DFT results

We ran GGA-PBEsol on Cl substituting for Te (site 3 of 4) in BeZn3Te4 (space group P3m1) (1 in 16) (remark: doubtful: the moment doesn't fit the electron count, so bands are partly filled on this k-mesh) and found that its theoretical widest gap near the Fermi level is 0.738 eV and its theoretical gap between filled and empty levels is 0.000 eV.
We ran r2SCAN meta-GGA on the point defect S(P) in ZnGePAs (space group Cc) (1 out of 8) and found that its theoretical widest gap near the Fermi level is 0.814 eV and its theoretical gap between filled and empty levels is 0.000 eV.
When thallium hexafluorogermanate (space group Fm-3m) is calculated with GW (G₀W₀@r²SCAN), the theoretical widest gap near the Fermi level is 7.724 eV and the theoretical gap between filled and empty levels is 7.724 eV.
When Ga4Al2AsSb5 (space group P1) is calculated with HSE06 hybrid DFT, the theoretical widest gap near the Fermi level is 1.111 eV and the theoretical gap between filled and empty levels is 1.111 eV.
We ran HSE06 hybrid DFT on the point defect Zn(As) in Ag2AlAsS4 (space group P1) (1 out of 4) and found that its theoretical widest gap near the Fermi level is 1.966 eV and its theoretical gap between filled and empty levels is 0.000 eV.
We ran GGA-PBEsol on silver dicyanamide (space group Pnma) and found that its theoretical widest gap near the Fermi level is 3.295 eV and its theoretical gap between filled and empty levels is 3.295 eV.
We ran rMS-RPBEl on Ga12Al4P4SiSb11 (space group Imm2) and found that its theoretical widest gap near the Fermi level is 0.206 eV and its theoretical gap between filled and empty levels is 0.000 eV.
When a neutral S vacancy in CsFeS2O8 (space group P-3) (36-atom cell) is calculated with HSE06 hybrid DFT (remark: not the ground state; doubtful: two programs disagree under PBEsol), the theoretical widest gap near the Fermi level is 2.689 eV, the theoretical gap between filled and empty levels is 2.689 eV and the net spin moment of the cell is 15 μB.
We ran GGA-PBEsol on La2Y2Zr3O12 (space group R-3) and found that its theoretical widest gap near the Fermi level is 4.105 eV and its theoretical gap between filled and empty levels is 4.105 eV.
We ran r²SCAN0 on the point defect Ru(Ti) in beta-aluminum titanate (25% Ru-doped) and found that its theoretical widest gap near the Fermi level is 3.279 eV, its theoretical gap between filled and empty levels is 3.279 eV, its net spin moment of the cell is 2 μB and its largest spin moment on one atom is 1.312 μB.
We ran HSE06 hybrid DFT on LiLuNiSn (space group F-43m) and found that its theoretical widest gap near the Fermi level is 0.531 eV and its theoretical gap between filled and empty levels is 0.531 eV.
We ran DFT-LDA on CsNaC2 (space group Pbcm) and found that its theoretical widest gap near the Fermi level is 3.249 eV and its theoretical gap between filled and empty levels is 3.249 eV.